Crystal  Space group  Theory  Formation enthalpy [eV/atom]
Co4Ni5  I4/mmm  r²SCAN  -0.01